DFT results

CH2CHOH(ads) on Ir(111) by rev-vdW-DF2 (remark: this method missed its lab check) -> E_ads (negative if bound) -1.53 eV, formation energy w.r.t. CH4(g) + H2O(g) + H2(g) 1.43 eV
zinc-blende GaP [F-43m], O on P's site, charge -1, no free-carrier scattering, 1e20 defects/cm³ by HSE06 (partly with r2SCAN force constants) + T-matrix and Boltzmann transport (remark: the same calculation in r2SCAN missed its lab check on dopants that give free carriers; the defect's scattering is probably a little low; from a small supercell, whose images affect the defect strongly) -> lattice thermal conductivity suppression (1 − κL/κL,0) at 300 K 66 %, Δ(1/κ) at 300 K 17 m K/kW
vacancy-compensated Mg-doped Pca2₁ ZrO2, Mg on 3.12% of cation sites and vacancies on 1.56% of O sites, cell and ions relaxed to zero stress, single Zr31MgO63 SQS cell by LDA (remark: not checked against measurements) -> lattice parameter a 5.203 Å, unit-cell edge b 5.014 Å, unit-cell edge c 5.042 Å
clean Cu(111) surface, C atom (bonded to 3 H and O) of intact adsorbed SiMe3(OMe), adsorbate coverage of 1.14 per nm² by r2SCAN ΔSCF on r2SCAN+rVV10 geometries (remark: its lab check passed, but had no case like this) -> C 1s core-electron binding energy (CEBE) from EF on a scale anchored to one measured line 286.19 eV
β-Si3N4(0001) surface with 6.0 NH2 and 6.0 NH groups per nm², C atom (in C2H6ClSi; bonded to 3 H and Si; one of 2 alike) of the adsorbed product of the step N-H* + SiMe3Cl → N-SiMe2Cl* + CH4, adsorbate coverage of 0.67 per nm² by PBEsol ΔSCF on r2SCAN+rVV10 geometries (remark: not checked against measurements; the product may have lower forms) -> C 1s binding energy shift relative to C bonded to 3 H and one Si in gas-phase SiMe3Cl -1.67 eV
Sc impurity at the hcp Ru (11-21)[1-100] symmetric tilt GB, substitutional solute on the Ru site, 1.19 atoms nm⁻² by LAK + Landauer transport (remark: the same calculation in r2SCAN missed its lab check on pure metals' clean boundaries; may not be converged) -> solute contribution to the specific grain boundary resistance 0.105 fΩ m², resistance–area product (RA) 0.502 fΩ m², ⟨R⟩, average electron reflection probability 44.1 %, area-normalized Landauer conductance 0.8774 ×10¹⁵ S/m²
clean Si0.75Ge0.25(001)-2×1, band of the bend of SiH bonded to Ge and two Si (2 modes per cell) at the reacting site after the step SiH4(g) → SiH3* + H* (at the two atoms of one dimer (bare Si and bare Si)), 2.4 nm² cell by rev-vdW-DF2 (remark: the product may have lower forms) -> intensity-weighted average harmonic wavenumber 588 1/cm
CHCHCHCHCHC* → CCHCHCHCHC* + H* on Rh(111) by rev-vdW-DF2 (remark: not checked against measurements) -> ΔE of reaction with adsorbates at infinite separation -0.19 eV
interstitial N2 molecule in amorphous In-Ga-Zn oxide (In:Ga:Zn = 1:2:1), at a site beside a void where it rests at charge 0 as an N2 molecule, with N bonded to In at 2.53 Å, and N bonded to In at 2.50 Å, Fermi level at the conduction band minimum, against N2 gas by HSE06 (remark: a learned potential made the glass; not checked against measurements; without dispersion; one site in one model) -> ΔEf (charge 0) 0.96 eV
amorphous Al2O3 surface with an OH density of 7.2 nm⁻², tricarbonyl(trimethylenemethane)ruthenium adsorbed on a full inhibitor layer of acetylacetone (enol) (bound by Hacac + OH* → C5H7O2* + H2O; 3.6 per nm²), less one molecule per cell,, supercell area of 1.11 nm² by transition-state theory on ωB97M-V//r2SCAN+rVV10 (remark: not checked against measurements; one patch of a glass that a learned potential made; the slab has a lower form; with estimated vibrations) -> 150 °C rate constant for desorption as the intact molecule, as log10(k/s⁻¹) 12.6
an O vacancy near the interface of amorphous HfO2 on amorphous In3GaZn2O8, 4.3 Å into the amorphous HfO2 from interface 2, at a site bonded to 3 Hf by TASK (remark: one site in one model; shallow levels aren't counted; a lower structure may be missing) -> stable charge state across the a-In3GaZn2O8 band gap 2 e
Si-N bond breaking by H2O (H2SO4-assisted, aqueous, Si3N4 cluster model Si(NHSiH3)2F-NHSiH3), associative mechanism, 3 additional explicit waters, preformed etchant complex at 1 mol/L by ωB97M-V/SMD//B3LYP-D4 (remark: this method missed its lab check; ωB97M-V's Si-N barriers are far below those from measured etch rates) -> Δ‡G at 25 °C (greatest increase from the reactants or any preceding local minimum, counting those off the path) 69.4 kJ mol⁻¹, log₁₀(k_TST/s⁻¹) per bond (25 °C, [preassociated etchant] = 1 M) 0.6